Task: estimate the transition-state theory on HSE06-D3(BJ)//r2SCAN+rVV10 result for the reaction O-H* + O-SiI3* → (O)2SiI2* + HI (later ligand exchange; following O-H* + SiI4 → O-SiI3* + HI; the grafted Si is bonded to one O of the surface) on a-SiO2 with 4.1 OH/nm² (1.45 nm² surface cell) (remark: r2SCAN+rVV10 missed its lab check on barriers; one patch of a glass that a learned potential made).
Answer: base-10 logarithm of the barrier-crossing rate constant in s⁻¹ at 100 °C -6.8, base-10 logarithm of the barrier-crossing rate constant in s⁻¹ at 200 °C -3.0, base-10 logarithm of the barrier-crossing rate constant in s⁻¹ at 300 °C -0.4 and base-10 logarithm of the barrier-crossing rate constant in s⁻¹ at 400 °C 1.3

Q: What does LAK on r2SCAN geometries give for an H atom (neighbours Zn at 1.87 Å (which has 3 O), In at 1.94 Å (5 O); nearest O at 2.64 and 2.66 Å) at an O vacancy holding one H (charge +1; as H on metal; the missing O was bonded to 2 In and 2 Zn; nearest metals Zn at 1.9 Å, In at 2.0 Å, Zn at 2.3 Å, In at 2.4 Å and Ga at 3.4 Å) in amorphous InGaZnO4 cooled from the melt at 3 K/ps (remark: such values missed their lab check, which had only other elements; a learned potential made the glass)?
A: The electric quadrupole coupling constant C_Q of the ²H nucleus is 0.049 MHz and the quadrupole asymmetry parameter η is 0.18.

Q: What does LDA on r2SCAN+rVV10 geometries give for the short-circuited Mo(110)/Pca2_1-Hf0.5Zr0.5O2(001)/Mo(110) heterostructure (film: ordered alloy of 8 cation planes, biaxial strain: +2%, electrodes: bcc Mo strained to the film, interfaces: abrupt, single domain, P reference: cubic fluorite) (remark: not checked against measurements)?
A: The electric field in the film perpendicular to the interfaces (positive in the polarisation direction) is 0.9 MV/cm.

Q: What does HSE06 give for an O vacancy plus Cl close to the interface between Al2SiO5 and the (0001) face of GaN (Ga-face (0001) GaN/a-Al2SiO5 interface 1, 0.8 Å into the Al2SiO5) (remark: one site in one model; a lower structure may be missing; not checked against measurements)?
A: The Eb vs. free Cl atom (EF = EV of GaN, positive when bound) is 1.02 eV and the Cl binding energy relative to the gas-phase atom (positive when bound, EF midway between the VBM and CBM of GaN) is 2.62 eV.

Task: estimate the HISS result for an O vacancy near the interface of ZrO2/SiO2 on Si(001) (1.8 Å into the amorphous ZrO2 from interface 3, the second interface of SiO2 with ZrO2, at a site bonded to 3 Zr) (remark: one site in one model; one charge is only metastable; the glass itself may hold the carrier; the same calculation in HSE06 missed its lab check).
Answer: thermodynamic transition level ε(+1/0) relative to the Si valence band maximum 1.45 eV

Task: estimate the r2SCAN result for a Ge dangling bond (backed by two Si and one Ge) with added OH near the interface of SiO2 on relaxed Si0.5Ge0.5(001) (0.9 Å into the Si0.5Ge0.5 from interface 1) (remark: one site in one model; the site was built around H, so may be tight; a lower structure may be missing; not checked against measurements).
Answer: passivation reaction energy (negative = exothermic) with O2 and H2 molecules as reservoirs, EF at mid-gap of Si0.5Ge0.5 -3.33 eV and passivation energy using H2O, liberating 1/2 H2, negative when exothermic, with EF at gap centre of Si0.5Ge0.5 -0.84 eV

Q: What does LDA on rescaled PBEsol geometries give for the step along [0001] on the (10-10) surface of Co (space group P63/mmc) (unreconstructed, terrace ending in a close pair of planes, one layer high, from the vicinal (4-1-30) surface with terraces 8.6 Å wide, lowest-energy edge termination in PBEsol, whose least coordinated atom is Co with 7 neighbours) (remark: the same calculation in r2SCAN+rVV10 missed its lab check)?
A: The E_step per period along the step is 708 meV and the formation energy per unit length of step edge is 180.8 meV/Å.

Q: What does LDA on r2SCAN+rVV10 geometries give for wurtzite AlN with Ba replacing Al at the 180° domain wall on (11-20) (armchair inversion domain wall, charge state q = -1, areal defect density 1/(107 Å²), flat-wall motion) (remark: not checked against measurements; uncorrected for its images' field, which can attract the wall)?
A: The energy barrier for the domain wall to step through the defect in the easier direction is 2.006 eV, the energy barrier for the domain wall to step through the defect in the harder direction is 2.006 eV, the largest overall uphill energy for the domain wall to get past the defect, easier of the two directions is 2.359 eV and the overall DW propagation barrier across the defect site (harder direction) is 2.360 eV.

Task: estimate the HSE06 result for an In vacancy near the interface of pseudomorphic In0.5Ga0.5As on InP(001) (3.7 Å into the InP from interface 1, at a site bonded to 4 P) (remark: one site in one model; one charge is only metastable; the defect moves or rebonds away from this site; this method missed its lab check).
Answer: thermodynamic charge transition level ε(+1/-3) referenced to the InP valence band maximum 1.06 eV and CTL (+1/-3) depth below the InP CBM 0.26 eV

Q: What does HSE06+rVV10 on r2SCAN+rVV10 geometries give for single Ca atom on freestanding pristine monolayer GaS (adsorption geometry, 64-atom sheet under periodic boundary conditions)?
A: The ε_HOMO relative to E_vac on the atom's side is -4.38 eV and the lowest unoccupied level relative to vacuum on the atom side is -2.43 eV.

Task: estimate the r2SCAN result for an O atom (bonded to 4 Zn; 2.79 Å from the defect) at an O vacancy (charge +2; the missing O was bonded to 1 Ga and 3 Zn; nearest metals Ga at 2.1 Å, Zn at 2.3 Å, Zn at 2.4 Å, Zn at 2.5 Å and Zn at 3.2 Å) in amorphous gallium zinc oxide with an atomic Ga:Zn ratio of 1:2 (remark: not checked against measurements; a learned potential made the glass; without the cell's charged background, about 0.2 eV higher per unit of positive charge; with the core hole its sign may differ).
Answer: ΔEB(O 1s, initial state) with respect to the pristine-film O average -0.02 eV and initial-state O 1s core-level shift (CLS) from the same atom's binding energy in the pristine structure 0.41 eV

Q: What does r2SCAN give for C substituting for O, with F added, near the a-HfO2/a-In2O3 interface (2.3 angstroms inside the In2O3 (amorphous) from interface 1) (remark: one site in one model; includes a wider rearrangement of the stack; a lower state of another sort isn't counted; an unsure charge correction; not checked against measurements)?
A: The ΔE_pass relative to F2 molecules, EF at mid-gap of a-In2O3 (negative = exothermic) is -2.84 eV and the energy of reaction for passivation from HF with 1/2 H2 given off, Fermi energy at midgap of amorphous In2O3 (negative = exothermic) is -0.02 eV.

Task: estimate the PBEsol ΔSCF on r2SCAN+rVV10 geometries result for a Cl atom (in Cl3Zr; bonded to Zr, and to Zn of the surface) of reacted ZrCl4 (split into Cl3F2Zr (with F2 from the slab, on O and Zn) and Cl (on Zn)) on fluorinated wurtzite ZnO(10-10), with 11.9 F per nm² (coverage 0.75 per nm²) (remark: not checked against measurements; the surface is metastable, as it has a lower form; other products may be lower).
Answer: Cl 2p3/2 binding energy shift relative to Cl bonded to Zr in gas-phase ZrCl4 -0.16 eV

Q: What does HSE06 on r2SCAN geometries give for an O atom (bonded to 3 In; 2.94 Å from the defect) at an O vacancy holding one H (charge +1; as H on metal; the missing O was bonded to 2 In and 1 Ga; nearest metals Ga at 1.9 Å, In at 2.1 Å, In at 2.4 Å, Ga at 3.0 Å and In at 3.1 Å) in amorphous In-Ga oxide (In:Ga = 2:1) (remark: such values missed their lab check; a learned potential made the glass)?
A: The ¹⁷O C_Q is 6.60 MHz.

Q: What does harmonic transition-state theory on RPBE//rev-vdW-DF2 give for the reaction Al(CH3)2Cl2* + RuCl(CO)3* → Ru(CH3)Cl(CO)3* + Al(CH3)Cl2* on the Al/Ru-terminated RuAl(110) surface (remark: a bond is so stretched that an adsorbate may be little more than its pieces; the barrier may be far too high, as the path may not begin at the reactant's lowest pose; the path may not begin at the reactant's pose)?
A: The log10 of the forward rate coefficient in s⁻¹ per surface site at 200 °C, for unit coverages of the reactants is -6.2, the log10 of the forward rate coefficient in s⁻¹ per surface site at 300 °C, for unit coverages of the reactants is -2.7 and the log10 of the forward rate coefficient in s⁻¹ per surface site at 400 °C, for unit coverages of the reactants is -0.2.

Q: What does HSE06 give for a Zn atom (bonded to 4 O at 1.93 to 2.02 Å; 3.1 Å from the defect's centre; 0.5 Å into the amorphous In3GaZn2O8 from the interface) at an O vacancy with added NH (charge +6; 0.6 Å into the amorphous In3GaZn2O8 from the interface) in a stack of amorphous In3GaZn2O8 capped with amorphous Al2O3 (remark: one small model of the interface; includes a wider rearrangement of the stack; an unsure alignment; atoms move off their sites; the passivant doesn't stay bonded at the defect)?
A: The net charge on Zn from ground-state IAO population analysis is 1.56 e.

Q: What does PBEsol ΔSCF on r2SCAN+rVV10 geometries give for a C atom (bonded to 2 O) of intact adsorbed CO2 on amorphous Al2O3 bearing 7.2 fluorine atoms per square nanometer (0.90 nm⁻² coverage) (remark: its lab check passed, but had no case like this; one small patch, and a learned potential made the glass; the surface is metastable, as it has a lower form; less sure, as electrons probably drifted into a level that the hole pulls down)?
A: The binding energy Eb of the carbon 1s level with respect to the vacuum level of the surface without adsorbates (calibrated to one measured line) is 298.03 eV.

Q: What does r2SCAN+rVV10//rev-vdW-DF2 give for Ru(p-cymene)(1,3-cyclohexadiene)* → Ru(cyclo[C(C(CH3)2)CHCHC(CH3)CHCH])(1,3-cyclohexadiene)* + H* on the Ru(0001) surface bearing 5.7 CO per nm² (1.59 nm² cell, chd: 1,3-cyclohexadiene, cymene: p-cymene) (remark: the same calculation in rev-vdW-DF2 missed its lab check on clean surfaces' barriers)?
A: The activation barrier relative to the adsorbed reactant is 0.55 eV and the TS energy shift, covered minus clean surface, gas-referenced is 0.07 eV.

Q: What does PBEsol ΔSCF on r2SCAN+rVV10 geometries give for a surface Ge atom (bonded to H and 2 Ge, and to C of the adsorbate; 1.4 Å below the adsorbate-free surface's top heavy atom) beside reacted CO (inserted into a surface Ge-Si bond) on Si0.5Ge0.5(100) with all dimers as OH–Si–Ge–H, alternating in orientation along the row (0.82 nm⁻² coverage) (remark: one random arrangement of the alloy; a 3p hole stands in for the 3d one; other products may be lower)?
A: The binding energy Eb of the germanium 3d5/2 level with respect to the vacuum level of the surface without adsorbates (calibrated to one measured line) is 33.64 eV and the Ge 3d5/2 binding energy shift relative to the substrate peak is 0.27 eV.

Q: What does r2SCAN+rVV10 give for a freestanding (-111)-oriented monoclinic HfO2 (P21/c) thin film with a thickness of 5 cation layers (44 Å² surface cell, 1 HF added to each of the top and bottom faces) (remark: not checked against measurements)?
A: The diagonal component of the surface stress tensor along the 6.69 Å cell edge (tension positive) is 3.00 N/m and the magnitude of the surface shear stress along the 6.69 Å cell edge is 0.86 N/m.

Q: What does rev-vdW-DF2 give for Ir(C2H4)2Cp adsorbed on Ir(211) (remark: this method missed its lab check on binding energies; an adsorbate's ring lies on the surface, and has nearly left its metal; some starts fell apart, so it may be short-lived)?
A: The G_ads (harmonic), 10 Pa, 200 °C is -3.59 eV, the G_ads (harmonic), 10 Pa, 300 °C is -3.29 eV and the G_ads (harmonic), 10 Pa, 400 °C is -2.99 eV.

Q: What does LAK on r2SCAN geometries give for Zn2SnO4 (P4122) with Ce on 3.12% of the Zn sites (7.7×10²⁰ cm⁻³) (periodic array of neutral dopants, site beside 4 O, at the undoped r2SCAN lattice, no spin-orbit coupling) (remark: the same calculation in HSE06 missed its lab check; the relaxation didn't fully converge)?
A: The electron Drude effective mass is 0.407 m₀ and the bare free-carrier plasmon energy is 1.62 eV.

Task: estimate the r2SCAN+rVV10 with HSE06 band edges result for the Rh_Mg defect in Mg3CdTe4 (space group P-43m) (alloy with an ordered atomic arrangement) (remark: spin-orbit coupling matters here, and is left out; less sure for a partly filled d or f shell; a charge may not be stable; the host's gap may be too narrow).
Answer: (2+/+) double donor level above the valence band 0.18 eV and (2+/+) double donor level below the conduction band 2.57 eV

Q: What does r2SCAN+rVV10 give for free-standing GeO2 in the rutile structure (P42/mnm, (110) slab, thickness = 4 cation layers) (2×1 in-plane cell, uptake of 2 NH3 per face per 36 Å²) (remark: not checked against measurements)?
A: The mean cation–NH2 bond distance for 2-fold coordinated NH2 at the surface is 1.96 Å, the mean net Bader charge of NH2 bridging 2 cations at the surface is -0.48 e, the average bond length of 3-fold coordinated surface O is 1.89 Å, the mean net Bader charge of surface O coordinated to 3 metal atoms is -1.31 e, the average bond length of surface OH bonded to 1 metal atom is 1.86 Å and the average Bader charge per surface OH with 1 cation neighbor is -0.68 e.

Q: What does LDA give for wurtzite AlN with Be on 16.7% of the cation sites and Sn on 16.7% of the cation sites (stress-free, one quasi-random Al32Be8Sn8N48 cell, uniform polarization reversal through the layered hexagonal structure) (remark: not checked against measurements)?
A: The polarization switching barrier is 270.5 meV per formula unit, the energy of the switched state relative to the initial state, with the dopant sites unchanged is -2.8 meV per formula unit and the Psp (half the switching charge along c) is 135.4 μC/cm2.

Task: estimate the rev-vdW-DF2 result for CH3N(CH3)CH2C(CH2)O(ads) on the mixed Ni–Si termination of NiSi(010) (unit cell edges b < a < c) (remark: this method missed its lab check).
Answer: formation energy relative to CH4(g), H2O(g), NH3(g) and H2(g) 3.46 eV

Q: What does r2SCAN on r2SCAN+rVV10 geometries give for a C atom (in CH3; bonded to 3 H, and to Pt of the surface) of the adsorbed product of the step InMe3 → InMe2* + Me* on clean Pt(111) (0.94 nm⁻² coverage) (remark: the program warned about the relaxation's electronic state; the product may have lower forms)?
A: The Bader charge on C in the ground state is -0.13 e, the Bader charge on core-ionised C, counting the hole's positive charge is -1.06 e and the change in adsorbate Bader electron population from the ground state to the core-hole state (overestimates electron transfer) is 0.78.

Q: What does r2SCAN+rVV10 give for the band of the symmetric Si-C stretch of CH3 bonded to Mo and Si (one mode per cell) at the reacting site after the step SiMe3(NMe2) → SiMe3* + NMe2* on clean Mo(110) (cell area 1.1 nm²) (remark: such values missed their lab check in r2SCAN+rVV10; the product may have lower forms)?
A: The vibrational frequency in the harmonic approximation is 591 cm^-1 and the harmonic frequency with H replaced by D is 555 cm^-1.

Task: estimate the r2SCAN+rVV10 result for a regular Si-O bond near the interface of monoclinic HfO2(001) on amorphous SiO2 (0.6 Å into the amorphous SiO2 from interface 2, total charge 0, reaction: Si-O + H2 → Si-H + H-O) (remark: one path at one site in one model; the bonds that change differ from those named; not checked against measurements).
Answer: IS energy referenced to the separated reactants, neutral site and gas-phase H2 -0.12 eV, ΔETS vs. neutral site + H2(g) 2.91 eV and ΔEFS vs. neutral site + H2(g) 2.04 eV

Q: What does HISS give for As on Ga's site with added H near the interface of Al2O3 on As-terminated In0.5Ga0.5As(001) (5.5 Å inside the In0.5Ga0.5As from interface 1, where its top As-terminated (001) surface meets Al2O3) (remark: one site in one model; a metastable level in HSE06; the same calculation in HSE06 missed its lab check)?
A: The thermodynamic charge transition level ε(0/-1) referenced to the In0.5Ga0.5As valence band maximum is 0.80 eV.

Q: What does r2SCAN give for the O_i-v_Al associate in aluminium (space group Fm-3m)?
A: The relaxation volume in a 216-site supercell is 4.6 Å^3, the shortest defect–Al distance is 1.80 Å and the distance from the O defect atom to the center of the vacant site is 1.75 Å.

Task: estimate the PBE0-D3(BJ)/SMD//B3LYP-D4 result for the aqueous cleavage of the Si-H bond of SiH(GeH3)2-H (a cluster model of SiGe) by OH⁻ with N(CH3)4⁺ (3 further explicit waters, etchant at 1 mol/L, its parts already together, associative path) (remark: this method missed its lab check; the change with temperature is unreliable; rough, as its top isn't a saddle).
Answer: log10 of the Eyring rate constant per bond (s⁻¹) at 80 °C and 1 M preassociated etchant 1.5